Simulation summary

Within HSE06@PBE, InBN₂ [Pmm2] is found to have a computed band gap of 1.95 eV.

Within PET-OMat-S (machine-learned potential), MgFeO₂ [R3̄m] (remark: without LO-TO splitting) is found to have a top optical phonon of 510 cm⁻¹.

TaPtSe₂Te₂ [Pm] was studied in PBE+D3(BJ), where its energy of formation equals -0.37 eV per atom.

InAlO3 [R3c] was studied in PW91 (remark: doubtful: it includes the strain energy of another functional's geometry), where its energy of formation equals -2.25 eV per atom.

Within HSE03, a 2D sheet of SnScSbTe₄ (remark: doubtful) is found to have an ionization potential of 5.76 eV.

Within PET-OMAD-S (machine-learned potential), PdAuSn₈ [C222] is found to have a volume of 24.1 Å³ per atom.

A 2D sheet of GaTe (gallium telluride) was studied in GLLB-SC, where its computed band gap equals 2.43 eV.

Within HSE06@PBE, LaYGa₂O₆ [P3̄m1] is found to have a computed smallest direct gap of 4.232 eV.

Within PBE, K₂CuFeBr₆ [P4/mmm] is found to have a net moment of 0.43 μB per atom.

Within MACE-MPA-0 (machine-learned potential), Mg₃ZnO₄ [P6̄m2] is found to have a volume of 11.4 Å³ per atom.

Within PBE+D3(BJ), Sn3CdO4 [P4mm] (on the lattice of Sn3ZnO4) is found to have a density of states within about 0.2 eV of the Fermi level of 0.071 states/eV per atom.

HgZnSe₂ [P3̄m1] was studied in rev-vdW-DF2, where its volume equals 26.2 Å³ per atom.

AgFeO₂ (silver ferrite) [R3̄m] was studied in WC, where its net moment equals 0.26 μB per atom.

Within r²SCAN, CdI2-type magnesium bromide (-0.5% biaxial strain parallel to (0001)) is found to have a computed band gap of 5.17 eV. In the lab, unstrained MgBr2 (P-3m1) shows a band gap of 8.2 eV.

Zn₅S₃Se₂ [R3m] (P = 2 GPa) was studied in HSE06, where its computed band gap equals 2.85 eV.

Within PBEsol, ZrHfO4 [R-3m] is found to have a density of 8.604 g/cm³, a mean distance to the nearest neighbour of 2.185 Å, a lattice constant a of 3.571 Å, a lattice constant c of 17.50 Å and a mean distance from the Hf site to its 8 nearest neighbours of 2.185 Å.

Within PBEsol, cubic germanium telluride [Fm3̄m] is found to have a computed smallest direct gap of 0.165 eV.

MnMgSe₂ [R3m] was studied in PBE (remark: not the ground state), where its mean electron mass equals 2.93 electron masses.

A 2D sheet of GeSe (germanium selenide) was studied in HSEsol, where its electron affinity equals 4.15 eV.

Within PBE, CdMgTe₂ [P4̄m2] is found to have a computed smallest direct gap of 1.378 eV.

Within PBE, CdHgSe₂ [P4̄m2] (lattice parameters set to ZnHgSe₂ values) (remark: without LO-TO splitting) is found to have a top optical phonon of 207 cm⁻¹.

Pb₂NiWO₆ (lead nickel tungstate) [Fm3̄m] (+2% uniaxial deformation along [001]) was studied in r²SCAN, where its largest spin moment on one atom equals 1.702 μB, its energy relative to the unstrained cell equals 2.223 meV/atom and its uniaxial stress, positive in tension equals 2.885 GPa.

Within r²SCAN, Hf₂P [P6̄2m] (-1.5% biaxial strain parallel to (0001)) is found to have a lattice constant a of 6.950 Å, a lattice constant c of 3.741 Å, a density of 12.35 g/cm³, a mean distance to the nearest neighbour of 2.666 Å, a shortest distance from P to its first shell of neighbours of 2.568 Å and a longest distance from P to its first shell of neighbours of 2.843 Å.

Within r²SCAN, Y2Re4SiGeC2 [Amm2] is found to have a volume of 15.8 Å³ per atom.